Q: What does PBEsol give for NpSbTe in P4/nmm?
A: The bulk modulus is 70 GPa.

Task: estimate the r2SCAN result for Pb2SnS3 in Immm, orthorhombic (relaxed from Immm).
Answer: bulk modulus 58 GPa